Computed values

1. Cs₂VCl₆ (Fm3̄m, No. 225), (111) face: r²SCAN surface energy σ 0.09 J m⁻²
2. InGaBi₂ (P4̄m2, No. 115), (102) face: GGA-PBEsol surface energy σ 0.36 J m⁻²
3. CsSbSe₂ (P2₁/c, No. 14), (111) face: r2SCAN+rVV10 surface energy σ 0.28 J m⁻²
4. Hg₄Se₃S (P4̄m2, No. 115), (114) face: r²SCAN surface energy σ 0.20 J m⁻²
5. BaAgAs (P63/mmc), (10-13) surface: r²SCAN surface energy σ 0.71 J m⁻²
6. TmGaO3 (P63cm), (11-20) surface: r²SCAN surface energy σ 1.02 J m⁻²
7. Cd₂SiO₅ (Imm2, No. 44), (101) face: r²SCAN surface energy σ 0.60 J m⁻²
8. ZrInAl (I4₁/amd, No. 141), (118) face: r2SCAN+rVV10 surface energy σ 1.56 J m⁻²
9. Ti₆AuIn (Pm3̄, No. 200), (100) face: GGA-PBEsol surface energy σ 2.04 J m⁻²
10. Mn₃Co₄Si (I4/mmm, No. 139), (100) face: r²SCAN surface energy σ 2.40 J m⁻²
11. TlAgHgSe₃ (Cm, No. 8), (100) face: r2SCAN+rVV10 surface energy σ 0.42 J m⁻²
12. In₃AsP₂ (Imm2, No. 44), (141) face: r²SCAN surface energy σ 0.80 J m⁻²
13. Tl₂MoF₅ (C2/c, No. 15), (110) face: r2SCAN+U surface energy σ 0.22 J m⁻²
14. Li₂SnTeO₆ (Pnn2, No. 34), (102) face: r²SCAN (remark: may be polar) surface energy σ 1.38 J m⁻²
15. Zr₂Se (P6₃/mmc, No. 194), (101̄0) face: r²SCAN surface energy σ 1.51 J m⁻²
16. TaTc (Pm3̄m, No. 221), (210) face: r²SCAN surface energy σ 3.50 J m⁻²
17. NaAg₄Ga₂ (P4₂/mnm, No. 136), (111) face: r²SCAN surface energy σ 0.79 J m⁻²
18. rock-salt PbTe (Fm3̄m, No. 225), (110) face: r²SCAN surface energy σ 0.28 J m⁻²
19. PbNd₂Si₂Se₈ (C2/c, No. 15), (100) face: r2SCAN+rVV10 surface energy σ 0.41 J m⁻²
20. ZrW₇ (Im3̄m, No. 229), (310) face: r²SCAN surface energy σ 3.58 J m⁻²
21. Ge4Te3Se (R3m), (20-25) surface: r²SCAN surface energy σ 0.21 J m⁻²
22. Zr₆CN₃ (R3, No. 146), (022̄1) face: r2SCAN+rVV10 surface energy σ 2.52 J m⁻²
23. Na2In2GeS6 (Cc), (110) surface: r2SCAN+rVV10 surface energy σ 0.46 J m⁻²
24. Hf₆ON (R3̄, No. 148), (112̄3) face: r²SCAN surface energy σ 2.06 J m⁻²
25. Li2Cd5O5 (P3m1), (01-12) surface: r²SCAN surface energy σ 0.74 J m⁻²
26. Fe₃AlSi₂ (P6/mmm, No. 191), (101̄0) face: r²SCAN surface energy σ 1.95 J m⁻²
27. SrCdBi2 (I4/mmm), (101) surface: r2SCAN+rVV10 surface energy σ 0.66 J m⁻²
28. Tl2Cu2ZrTe4 (C2/m), (001) surface: r2SCAN+rVV10 surface energy σ 0.27 J m⁻²
29. CaSn₂O₄ (Imma, No. 74), (103) face: r²SCAN surface energy σ 0.70 J m⁻²
30. Cr₂AlC MAX phase (P6₃/mmc, No. 194), (101̄1) face, spin polarization neglected: GGA-PBEsol surface energy σ 2.52 J m⁻²
31. Li₂CuIn (F4̄3m, No. 216), (331) face: r²SCAN surface energy σ 0.85 J m⁻²
32. ScInS₃ (Fddd, No. 70), (001) face: r²SCAN surface energy σ 0.47 J m⁻²